## methylated amorphous SiO2 (a model of SiOCH), with 2.8 Si-CH3 and 1.4 OH per nm², reaction OH* + AcOH → OAc* + H2O (AcOH = acetic acid), 1.45 nm² cell
HSE06-D3(BJ)//r²SCAN+rVV10 results
remark: r2SCAN+rVV10 missed its lab check on barriers; a lower, reacted state exists; one patch of a glass that a learned potential made; the slab may have a lower form
barrier height measured from the adsorbed state: 0.91 eV

## amorphous Al2O3 with 7.2×10¹⁴ OH/cm², reaction O-H* + Hf(MeCp)2Me(OMe) → O-Hf(MeCp)2(OMe)* + CH4 (Hf(MeCp)2Me(OMe) = methoxo(methyl)bis(methylcyclopentadienyl)hafnium), 2.22 nm² of surface per supercell
r²SCAN+rVV10 results
remark: this method missed its lab check on barriers; includes a rearrangement of the surface; one patch of a glass that a learned potential made; the slab has a lower form
barrier height measured from the adsorbed state: 0.68 eV

## Si(100)-(2×1):F with one F per dimer atom, etch step (*Si)2CF2 + HF(g) → (*Si)CHF2 + *SiF (HF breaking the C-Si back bond; once the site has reacted with 1 F2; C in place of the reacting Si atom), simulation box with 1.18 nm² in-plane area
HSE06-D3(BJ)//r²SCAN+rVV10 with a ωB97M-V cluster correction results
remark: r2SCAN+rVV10 missed its lab check on barriers
barrier height ΔE‡ above the adsorbed pre-reaction complex: 2.26 eV
transition-state energy minus the sum of the isolated reactant energies: 2.00 eV
back-reaction barrier: 3.22 eV
overall reaction barrier, taken as the greatest climb from any state to one after it: 2.26 eV

## Ge(100)-(2×1):H, one H per surface dimer atom, reaction Ge-H* + MoO2Cl2 → Ge-Cl* + MoHO2Cl (ligand's swap with surface hydrogen), slab model with a 1.28 nm² lateral cell
RPBE//r²SCAN+rVV10 results
remark: not checked against measurements
ΔE‡ (from the adsorbed state): 0.93 eV
ΔE‡ measured from the infinitely separated reactants: 1.32 eV
activation energy of the reverse reaction starting from the adsorbed products: 0.13 eV
effective energy barrier including the desorption step (largest climb from any state to any later state): 1.32 eV

## otherwise uncovered Si0.5Ge0.5(001)-2×1, commensurate with the silicon lattice at −2.0% strain, reaction SiCl2* → SiCl* + Cl* (decomposition of an adsorbed fragment; the group's Cl moves to a surface Si atom that is two bonds from its site) bridging the two atoms of one dimer (Si and Si), slab model with a 2.36 nm² lateral cell
RPBE//r²SCAN+rVV10 results
remark: r2SCAN+rVV10 missed its lab check on barriers; one random arrangement of the alloy
Ea: 0.49 eV
reverse barrier height Eb,rev: 0.46 eV

## bare β-Si3N4(0001), reaction Hf(NMe2)3* → Hf(NMe2)2* + NMe2* (further dissociation; following Hf(NMe2)4 → Hf(NMe2)3* + NMe2*; the grafted Hf is bonded to one N of the surface), slab model with a 1.50 nm² lateral cell
rev-vdW-DF2//r²SCAN+rVV10 results
remark: not checked against measurements; a lower path may exist; other bonds change too
Ea from the start of the path: 3.59 eV
reverse barrier height Eb,rev: 2.24 eV
effective energy barrier (largest climb from any state to any later state on the path): 3.59 eV

## otherwise H-terminated 4H-SiC(0001) with bilayer steps, reaction CH3* → CH2* + H* (decomposition of an adsorbed fragment; the group's H moves to a surface C atom that is two bonds from its site) at two neighbouring atoms of a step's edge (C-CH3 and bare C), slab model with a 2.62 nm² lateral cell
ωB97M-V//r²SCAN+rVV10 with a CCSD(T) cluster correction results
remark: r2SCAN+rVV10 missed its lab check on barriers
Ea: 1.47 eV
reverse barrier height Eb,rev: 1.76 eV

## clean Mo(110) surface, reaction [C6H17N2Si]* + Mo(PhEt)2 → [C6H17N2Si]Mo(PhEt)* + PhEt (Mo(PhEt)2 = bis(ethylbenzene)molybdenum) at a full inhibitor layer of bis(dimethylamino)dimethylsilane (bound by SiMe2(NMe2)2 → SiC6H17N2* + ½ H2; 2.0 per nm²), 1.54 nm² of surface per supercell
r²SCAN+rVV10 results
remark: not checked against measurements; an unconfirmed saddle
barrier height measured from the adsorbed state: 2.54 eV

## clean Si(001)-(2×1), reaction SiH4(g) → SiH3* + H* (dissociative adsorption; SiH3 goes to the Sb atom and H to the Si atom) at the two atoms of one dimer (bare Si and bare Sb), slab model with a 2.36 nm² lateral cell
HSE06-D3(BJ)//r²SCAN+rVV10 results
remark: r2SCAN+rVV10 missed its lab check on barriers; a barrierless path may exist; a lower path may exist; its electronic state is in doubt; other bonds change too; the saddle covers only part of the step
ΔE‡ (from the adsorbed state): 0.67 eV
ΔE‡ measured from the infinitely separated reactants: 0.39 eV

## bare W(110), reaction SiMe3(NHSiMe3) → Si2C5H16N* + CH3* (SiMe3(NHSiMe3) = hexamethyldisilazane), 1.13 nm² cell
r²SCAN+rVV10 results
remark: this method missed its lab check on barriers
barrier height measured from the adsorbed state: 0.47 eV
transition-state level, with the zero of energy at the separated reactants: -0.56 eV